First-principles data

| crystal | system | functional | remark | result |
|---|---|---|---|---|
| Ta–ring bond cleavage on Al-terminated Al3Ta(110) (Ta(cyclo[CCHCHCHCH])(CO)4* → Ta(CO)4* + cyclo[CCHCHCHCH]*) | - | rev-vdW-DF2 | this method missed its lab check | Ea from the adsorbed reactant 0.33 eV |
| reaction W((CH3)3CN)2(N(CH3)2)2* → W((CH3)3CN)2(CH3NCH2)(N(CH3)2)* + H* on Si-terminated tetragonal WSi2(112) | - | RPBE//rev-vdW-DF2 | - | Ea from the adsorbed reactant 1.91 eV; Ea,app (from the gas-phase reactant) 1.83 eV |
| C2H4* → CH2CH* + H* on the Si/Ti-terminated C54-TiSi2(131) surface (lattice parameters a < b < c) | - | RPBE//rev-vdW-DF2 | the barrier may be too low, as DFT didn't follow the whole path | Ea from the adsorbed reactant 0.94 eV; Ea,app (from the gas-phase reactant) 0.29 eV |
| dissociation of adsorbed HCN into adsorbed CN and H on Mo/Si-terminated tetragonal MoSi2(110) | - | RPBE//rev-vdW-DF2 | a much lower path may exist | Ea from the adsorbed reactant 1.49 eV; Ea,app (from the gas-phase reactant) 0.01 eV |
| SiCl2CH3(ads) → CH3(ads) + SiCl2(ads) on IrSi(011) with Si termination, axes b < a < c | - | rev-vdW-DF2 | this method missed its lab check | Ea from the adsorbed reactant 0.95 eV |
| the reaction CN* → C* + N* on Ru(0001) precovered with 3.9 CN per nm² | 1.02 nm² cell | r²SCAN+rVV10//rev-vdW-DF2 | the same calculation in rev-vdW-DF2 missed its lab check on clean surfaces' barriers | Ea from the adsorbed reactant 1.55 eV; ETS − E(separately adsorbed products) 2.20 eV; change in apparent activation energy relative to the clean surface, both measured from the gas phase 0.68 eV |
| the reaction Ta(NH)I* → Ta(NH)* + I* on N-terminated ε-TaN(10-11) | - | optB88-vdW//rev-vdW-DF2 | the same calculation in rev-vdW-DF2 missed its lab check | Ea from the adsorbed reactant 0.23 eV |
| elementary step CH2N* → CH2* + N* at the Al/Sc-terminated (111) surface of Al3Sc | - | r²SCAN+rVV10//rev-vdW-DF2 | the same calculation in rev-vdW-DF2 missed its lab check | Ea from the adsorbed reactant 1.18 eV |
| Al(CH3CH(CH2)CH3)2Br → Al(CH3CH(CH2)CH3)2 + Br (all species adsorbed, Al3Ti(110), Al termination) | - | rev-vdW-DF2 | this method missed its lab check | Ea from the adsorbed reactant 0.06 eV; Ea,app (from the gas-phase reactant) -1.36 eV |
| reaction Mo(CH2CHCH2)Cp(CO)* → Mo(CH2CHCH2)(Cp)* + CO* on Mo(111) | - | RPBE//rev-vdW-DF2 | the top lies below the separated reactants or products | Ea from the adsorbed reactant -0.01 eV |
| Ir(CH2CHCH2)(CO)3(a) → Ir(CO)3(a) + CH2CHCH2(a) on the iridium (111) surface | - | rev-vdW-DF2 | this method missed its lab check; a bond is so stretched that an adsorbate may be little more than its pieces; a ligand is bound by another atom than usual; it probably has a faster way to split | Ea from the adsorbed reactant 0.57 eV |
| BHOH(ads) → BOH(ads) + H(ads) on the W(110) surface | - | RPBE//rev-vdW-DF2 | - | Ea from the adsorbed reactant 0.17 eV |
| the reaction AlH(CH3)2I* → AlH(CH3)2* + I* on Al-terminated θ-CuAl2(001) | - | r²SCAN+rVV10//rev-vdW-DF2 | the same calculation in rev-vdW-DF2 missed its lab check; the top lies below the separated reactants or products | Ea from the adsorbed reactant -0.11 eV |
| the reaction Al(Me-amd)(CH3)* → Al(Me-amd)* + CH3* on Al-terminated RuAl(100) | Me-amd: N,N'-dimethylacetamidinate | optB88-vdW//rev-vdW-DF2 | the same calculation in rev-vdW-DF2 missed its lab check | Ea from the adsorbed reactant 1.29 eV |
| the reaction Al(C2H5)Cl2* → Al(C2H5)Cl* + Cl* on Al/Ni-terminated NiAl(110) | - | rev-vdW-DF2 | this method missed its lab check; the saddle has no imaginary mode on a rigid slab | Ea from the adsorbed reactant 0.37 eV; Ea,app (from the gas-phase reactant) -1.27 eV |
| elementary step CH3C(O)CC(CH3)O* → CH3CCC(CH3)O* + O* at the Al/Rh-terminated (110) surface of RhAl | - | RPBE//rev-vdW-DF2 | - | Ea from the adsorbed reactant 1.01 eV |
| the reaction SiH2SiH2* → 2 SiH2* on Ru/Si-terminated CsCl-type RuSi(110) | - | r²SCAN+rVV10//rev-vdW-DF2 | the same calculation in rev-vdW-DF2 missed its lab check; a bond is so stretched that an adsorbate may be little more than its pieces | Ea from the adsorbed reactant 0.60 eV |
| the reaction CH2CH* → CH2C* + H* on Si-terminated Mo5Si3(110) | - | rev-vdW-DF2 | this method missed its lab check; the barrier may be too low, as DFT didn't follow the whole path | Ea from the adsorbed reactant 0.75 eV |
| the reaction HN(CH3)2* → N(CH3)2* + H* on Hf/N-terminated HfN(100) | - | optB88-vdW//rev-vdW-DF2 | the same calculation in rev-vdW-DF2 missed its lab check; the program warned about an electronic state | Ea from the adsorbed reactant 0.94 eV; Ea,app (from the gas-phase reactant) -0.36 eV |
| elementary step CH3* → CH2* + H* over Rh(111) in the presence of 6.0 preadsorbed CH3 species per nm² | simulation cell of 1.01 nm² in the surface plane | rev-vdW-DF2 | this method missed its lab check on clean surfaces' barriers; the search may have missed a lower arrangement of the layer | Ea from the adsorbed reactant 0.41 eV; ETS − E(separately adsorbed products) 0.56 eV; change in apparent activation energy relative to the clean surface, both measured from the gas phase 0.17 eV |
| the reaction SiCH3* → CH3* + Si* on Si-terminated MnP-type RhSi(011) (axes b < a < c) | - | optB88-vdW//rev-vdW-DF2 | the same calculation in rev-vdW-DF2 missed its lab check | Ea from the adsorbed reactant 1.06 eV |
| reaction Ni(cyclo[C(CHCH3)CHCHCHCH])(EtCp)* → Ni(EtCp)* + cyclo[C(CHCH3)CHCHCHCH]* on Si-terminated NiSi2(111) | - | rev-vdW-DF2 | this method missed its lab check | Ea from the adsorbed reactant 0.16 eV |
| COOH(ads) → CO2(ads) + H(ads) on the Pt(111) surface | - | rev-vdW-DF2 | this method missed its lab check | Ea from the adsorbed reactant 0.76 eV |
| decomposition Ti(CH3)Cl* → Ti(CH3)* + Cl* over Al-terminated γ-TiAl(110) | - | r²SCAN+rVV10//rev-vdW-DF2 | the same calculation in rev-vdW-DF2 missed its lab check; the energy of spin polarization is rev-vdW-DF2's; the slab's lower magnetic state isn't used | Ea from the adsorbed reactant 1.11 eV |